Computed values

r²SCAN predicts that an O atom (bonded to 2 In and 1 Ga; 2.84 Å from the defect) at an O vacancy holding one H (charge -1; as H on metal; the missing O was bonded to 2 In and 1 Zn; nearest metals Zn at 1.8 Å, In at 2.3 Å, In at 2.3 Å, Ga at 3.2 Å and Ga at 3.7 Å) in InGaZnO4 (amorphous, low density, 4.75 g/cm³) (remark: such values missed their lab check; a learned potential made the glass; metals trap two of the electrons, and in HSE06 such forms are almost never as stable as charge +1) has a ¹⁷O C_Q of 4.52 MHz and a quadrupolar asymmetry of 0.11.

PW6B95-D3(BJ) on a saddle from the learned potential OrbMol-v2 predicts that the gas-phase oxidative addition IrCp(CO) + CH4 → IrH(CH3)Cp(CO) (remark: not checked against measurements; DFT didn't confirm this saddle; strong spin-orbit coupling is left out) has a TS electronic energy relative to the isolated reactants (singlet surface, step 2 of 2) of -60.3 kJ mol⁻¹.

rev-vdW-DF2//r2SCAN+rVV10 gives the etch step Cl2(g) → Cl (on 1 O and 1 Ti) + Cl (on 1 Ti) (Cl2 breaking its Cl-Cl bond) on bare (001) face of tetragonal-phase SrTiO3, terminated by a TiO2 plane (surface area of 1.21 nm² per cell) (remark: not checked against measurements) an E_ads of the reactant prior to reaction (more negative = stronger binding) of -0.60 eV and a ΔE_rxn (separated reactants → product) of -0.95 eV.

LAK on r2SCAN geometries gives an In atom (bonded to 5 O at 2.09 to 2.22 Å) in amorphous InGaZnO_x (In/Ga/Zn molar ratio 5/1/3) (pristine structure from quench run 3) (remark: such values missed their lab check, which had only other elements; a learned potential made the glass; the sign means little, as η is near 1) a quadrupole coupling constant C_Q of ¹¹⁵In of -152 MHz.

rev-vdW-DF2 predicts that cyclo[CCH(O)CH2CH2CCHCH2CH](ads) on Rh(211) has a minimum adsorbate–surface O–Rh distance of 2.06 Å, a minimum adsorbate–surface C–Rh distance of 2.06 Å, an intramolecular O–C bond length of the adsorbed species of 1.44 Å and a d_max(C-C) within the adsorbate of 1.54 Å.

ωB97X-D3(BJ) predicts that the MoF6 + N2H4 → Mo(NH2NH)F5 + HF TS (protolysis, gas phase) (via the spin-singlet route) has a distance between the Mo and F atoms of the bond being broken of 2.46 Å, a MBO(Mo–F) for the breaking bond of 0.35, a distance between the H and N atoms of the bond being broken of 1.50 Å, a MBO(H–N) for the breaking bond of 0.20, a distance between the Mo and N atoms of the bond being made of 2.10 Å and a Mayer bond order (MBO) of the Mo–N bond being formed of 1.03.

rev-vdW-DF2//r2SCAN+rVV10 gives a rearranged OH-bearing amorphous Al2O3 surface at an adsorbed HF coverage of 5.4 nm⁻² (surface area of 1.11 nm² per cell) (remark: a rebuilt layer, which a real surface needn't reach; one patch of a glass that a learned potential made) a ΔE_vac vs. the unmodified surface (referenced to the potential deep in the slab) of 0.46 eV.

LAK on r2SCAN geometries predicts that an In atom (bonded to 5 O; 3.96 Å from the defect) at an O vacancy holding one H (charge +1; as H on metal; the missing O was bonded to 2 In, 1 Ga and 1 Zn; nearest metals In at 2.0 Å, In at 2.2 Å, Ga at 2.3 Å, Zn at 2.9 Å and Ga at 3.3 Å) in amorphous InGaZnO_x (In/Ga/Zn molar ratio 3/1/2) (remark: such values missed their lab check, which had only other elements; a learned potential made the glass) has a quadrupole coupling constant C_Q of ¹¹⁵In of -235 MHz.

transition-state theory with Eckart tunneling on PBE0-D3(BJ)//ωB97X-D3(BJ) gives the gas-phase reaction Si(OCH3)3(CH2CH2CH3) + Si(OH)(NH2)3 → Si(NH2)3(OSi(OCH3)2(CH2CH2CH3)) + CH3OH (second reactant: a molecular model of a silanol on nitride; surface modeled: silicon nitride) (remark: not checked against measurements) a base-10 logarithm of the limiting high-pressure rate constant k∞ in cm³ molecule⁻¹ s⁻¹ at 100 °C of -27.3, a base-10 logarithm of the limiting high-pressure rate constant k∞ in cm³ molecule⁻¹ s⁻¹ at 200 °C of -25.3, a base-10 logarithm of the limiting high-pressure rate constant k∞ in cm³ molecule⁻¹ s⁻¹ at 300 °C of -23.9 and a base-10 logarithm of the limiting high-pressure rate constant k∞ in cm³ molecule⁻¹ s⁻¹ at 400 °C of -22.9.

r²SCAN predicts that an O atom (bonded to 2 In and 1 Ga; 3.82 Å from the defect) at an O vacancy (charge +2; the missing O was bonded to 2 In, 1 Ga and 1 Zn; nearest metals Zn at 2.5 Å, In at 2.8 Å, Ga at 2.8 Å, In at 3.3 Å and In at 3.5 Å) in amorphous InGaZnO_x (In/Ga/Zn molar ratio 3/2/1) (remark: such values missed their lab check; a learned potential made the glass; includes a lasting rearrangement of the glass) has a ¹⁷O C_Q of 4.98 MHz and a quadrupolar asymmetry of 0.17.

r2SCAN with HSE06 band edges predicts that C on Be's site in wurtzite BeO [P63mc] (in the growth that favours it most, with chemical potentials relative to the elements of 0 eV for C and -3.79 eV for Be) (remark: an unsure finite-size correction; not checked against measurements) has a formation energy in the -3 charge state with the Fermi level at the valence band maximum of 25.70 eV and a formation energy in the -4 charge state with the Fermi level at the valence band maximum of 33.71 eV.

r2SCAN+rVV10 predicts that a bilayer of MoSSe (S-Mo-Se from the bottom) on MoSSe (Se-Mo-S from the bottom) in AbA BaB stacking (stacking order: bottom → top, anions: uppercase) (remark: not checked against measurements) has an Ev(Γ) vs. top-surface vacuum level of -4.919 eV, a share of the VBM partial charge density in layer 1 from the bottom of 50 %, a share of the VBM partial charge density in layer 2 from the bottom of 50 %, an E_CBM(K) − E_vac (top side) of -3.830 eV, a layer 1 contribution to the CBM (layers counted from the bottom) of 50 % and a layer 2 contribution to the CBM (layers counted from the bottom) of 50 %.

HSE06 on r2SCAN geometries gives an O atom (bonded to 2 In and 1 Zn; 3.06 Å from the defect) at interstitial H (charge -1; as H on metal; nearest metals Zn at 1.6 Å, In at 2.3 Å, In at 2.6 Å, Ga at 3.4 Å and In at 3.6 Å) in amorphous InGaZnO_x (In/Ga/Zn molar ratio 2/2/1) (remark: such values missed their lab check; a learned potential made the glass; usually not the lowest form at this charge) a ¹⁷O C_Q of 3.98 MHz.

RPBE//r2SCAN+rVV10 gives the reaction H(g) → H(surface) on initially bare Ir(100), after adsorbing 6.8 H per nm² (1.18 nm² cell) (remark: r2SCAN+rVV10 missed its lab check) an average ΔE of reaction over the coverage range from zero to the present coverage of -2.80 eV.

DD-PBE0 on HSE06 geometries predicts that a P vacancy defect in 3C-GaP (charge state 0, total spin 1/2, point group approx. Cs) (remark: this charge is never the stable one) has a net spin magnetization summed over all Ga sites of 0.63 electrons and a net spin magnetization summed over all P sites of 0.37 electrons.

r²SCAN gives an In atom (neighbours O at 2.08, 2.12, 2.14, 2.21 and 2.28 Å; nearest metal Zn at 3.05 Å; 3.85 Å from the defect) at interstitial H (charge +1; as a hydroxyl; nearest metals Ga at 2.3 Å, Zn at 2.4 Å, Ga at 2.5 Å, Ga at 2.9 Å and In at 3.3 Å) in amorphous InGaZnO_x (In/Ga/Zn molar ratio 2/1/2) (remark: such values missed their lab check, which had only other elements; a learned potential made the glass; includes a lasting rearrangement of the glass) a quadrupole coupling constant C_Q of ¹¹⁵In of -159 MHz and a quadrupolar asymmetry of 0.75.

r2SCAN+rVV10//rev-vdW-DF2 gives the reaction 2 Ni(iPr-dad)2(g) + SiCl4(g) → Ni2Si(s) + 4 CH3CN(g) + 10 C2H4(g) + 4 HCN(g) + 2 H2(g) + 4 HCl(g) (iPr-dad: 1,4-diisopropyl-1,4-diazabutadiene) (remark: this method missed its lab check, putting depositions too far uphill) a ΔE_rxn (electronic) of 21.61 eV, a ΔG at 200 °C with each gas at 1 bar of 2.95 eV, a ΔG at 300 °C with each gas at 1 bar of -0.45 eV and a ΔG at 400 °C with each gas at 1 bar of -3.83 eV.

harmonic transition-state theory on RPBE//rev-vdW-DF2 predicts that the H-transfer step from adsorbed CH3N(C)CH3 to the Ru(0001) surface, CH3N(C)CH3* → CH3N(C)CH2* + H* has a log10 of the forward rate constant in s⁻¹ at 200 °C of 3.2, a log10 of the forward rate constant in s⁻¹ at 300 °C of 4.8, a log10 of the forward rate constant in s⁻¹ at 400 °C of 5.9 and a log10 kb (s⁻¹ per site, unit coverages) at 300 °C of 5.8.

r²SCAN predicts that wurtzite-structure AlN containing 8.33 at.% zinc and 8.33 at.% hafnium relative to total cations ((0001) film, εxx = εyy = +2%, single SQS cell (Al40Zn4Hf4N48)) (remark: the same calculation in r2SCAN+rVV10 missed its lab check) has a kt2 (electromechanical coupling) of 13.9 %.

optB88-vdW//rev-vdW-DF2 predicts that the H-transfer step from adsorbed CH2NH to the Mo(321) surface, CH2NH* → CH2N* + H* (remark: not checked against measurements) has a ΔE_rxn (species adsorbed separately) of -0.83 eV.

RPBE//rev-vdW-DF2 gives the (100) surface of RhSi [Pnma] (outer planes as cut: Si/Si/Rh/Rh at depths of 0.0/0.7/1.7/1.8 Å, axes: 5.6 × 3.1 × 6.4 Å) (remark: not checked against measurements) a surface energy (at mid-range chemical potentials) of 2.1 J m-2.

RPBE-D3//r2SCAN+rVV10 gives atomic F adsorbed on α-cristobalite SiO2(101) with 4.9 OCH3 per nm² (coverage 0.61 per nm²) (remark: not checked against measurements; distant slab atoms move, so it may depend on the cell's size; at best metastable, as a reacted form is lower in r2SCAN+rVV10) an E_ads (negative for stable adsorption) of -1.31 eV and an adsorption energy relative to ½ F2 of -0.33 eV.

r²SCAN predicts that an In atom (bonded to 6 O at 2.12 to 2.37 Å) in amorphous indium zinc oxide with an atomic In:Zn ratio of 2:1 (pristine structure from quench run 2) (remark: such values missed their lab check, which had only other elements; a learned potential made the glass) has a quadrupole coupling constant C_Q of ¹¹⁵In of 243 MHz and a quadrupolar asymmetry of 0.55.

HSE gives P on Se's site beside a vacancy of Se across the layer in free-standing monolayer 2H-WSe2 (remark: a lower bound, as the guest's own compounds aren't counted; not checked against measurements) a zero-charge formation energy under tungsten-rich conditions, with phosphorus from black phosphorus of 2.34 eV and a zero-charge formation energy under selenium-rich conditions, with phosphorus from black phosphorus of 4.28 eV.

transition-state theory on HSE06-D3(BJ)//r2SCAN+rVV10 predicts that the reaction Si3H8(g) → Si3H7* + H* (dissociative adsorption) at two bonded surface atoms (bare Si and bare Si) on Si(110) with all other surface sites terminated by H (in-plane supercell area of 1.25 nm²) (remark: r2SCAN+rVV10 missed its lab check on barriers) has a log10 of the rate constant (s⁻¹) for reaction from the adsorbed state at 800 °C of 10.1 and a log10 of the rate constant (s⁻¹) for reaction from the adsorbed state at 1000 °C of 10.4.

B2GP-PLYP-D3(BJ)//ωB97X-D3(BJ) predicts that the gas-phase dissociative electron attachment e⁻ + SiMe3(iBu) → SiMe2(iBu) + CH3⁻ (remark: not checked against measurements) has a thermodynamic threshold energy at 0 K of 3.86 eV.

PBE0-D3(BJ) on r2SCAN+rVV10 geometries predicts that the reaction Al-O + NH3 → Al-NH2 + H-O of one molecule with one Al-O bond in amorphous phase of Zr2Al2O7 (attack at Al with 5 O nearest neighbors, breaking a typical 1.78 Å bond to O, which has 2 Al and 1 Zr neighbors and bond angles of 95° and 136° with that bond) (remark: barely checked against measurements; a learned potential made the glass; other bonds change too; probably about 0.2 eV too low, to judge by coupled cluster on molecules; the search is unsure in glasses with a metal; the attacked bond doesn't fully break; includes a lasting rearrangement of the glass) has a transition-state energy relative to the gas-phase molecule and pristine glass of 2.32 eV.

r2SCAN molecular dynamics gives a recoiling C atom in C [Fd-3m] (bonded to 4 C, 184-atom cell at 0 K, kicked along [-1 -0.48 0.9], 16° from pointing at a bonded neighbour, on a line that passes 0.4 Å from the C atom 1.5 Å ahead) a maximum excursion d_max of the primary knock-on atom (PKA) following a recoil of 11.9 eV of 0.60 Å, a maximum excursion d_max of the primary knock-on atom (PKA) following a recoil of 20.6 eV of 0.76 Å, a maximum excursion d_max of the primary knock-on atom (PKA) following a recoil of 24.8 eV of 0.85 Å, a maximum excursion d_max of the primary knock-on atom (PKA) following a recoil of 29.7 eV of 0.98 Å, a maximum excursion d_max of the primary knock-on atom (PKA) following a recoil of 35.7 eV of 1.19 Å and a maximum excursion d_max of the primary knock-on atom (PKA) following a recoil of 42.8 eV of 1.46 Å.

r²SCAN gives polar orthorhombic (Pca21) ZrO2 with Ba on 3.12% of the cation sites and compensating vacancies on 1.56% of the O sites ((001) film at -3% biaxial strain, one quasi-random Zr31BaO63 cell) (remark: not checked against measurements) a cell length a of 5.149 Å, a b-axis length of 4.922 Å and a cell length c of 5.229 Å.

PBE0-D3(BJ)//ωB97X-D3(BJ) predicts that the gas-phase reaction Al(CH3CH(CH3)O)(CH3)2 + SiH(OSiH3)3 → AlH(CH3CH(CH3)O)(CH3) + Si(CH3)(OSiH3)3 (second reactant: a molecular model of a hydride; surface modeled: silica) (remark: not checked against measurements) has a H(TS) − H(separated reactants) at 298 K on the singlet (S = 0) surface of 69.2 kJ mol⁻¹.

harmonic transition-state theory on RPBE//rev-vdW-DF2 predicts that scission of SiH2F2* into SiHF2* and H* on the (011) face of PtSi terminated by Si (axes b < a < c) (remark: the reactant is unbound in this method, so this means little) has a log10 of the forward rate constant in s⁻¹ at 200 °C of 8.8, a log10 of the forward rate constant in s⁻¹ at 300 °C of 9.3 and a log10 of the forward rate constant in s⁻¹ at 400 °C of 9.6.

HSE06 on r2SCAN geometries gives a Ga atom (bonded to 4 O at 1.83 to 1.93 Å) in amorphous Ga-Zn oxide (Ga:Zn = 1:5) (defect-free, quenched sample 1) (remark: such values missed their lab check; a learned potential made the glass; the sign means little, as η is near 1) a ⁷¹Ga C_Q of 14.2 MHz.